Within r2SCAN+rVV10, a C atom (in C12H33HfN4; bonded to 2 H, N and C; C-N 1.48 Å, C-C 1.51 Å) of reacted Hf(NEtMe)4 (turned into C12H33HfN4 (with H from the slab, on O)) on α-quartz SiO2(0001) with 9.7 geminal silanols per nm² (coverage 0.70 per nm²) (remark: other products may be lower) is found to have a C-H bond length (min) of 1.09 Å, a largest bond length d(C–H) of 1.10 Å and a height above the topmost non-hydrogen atom of the adsorbate-free surface of 3.3 Å.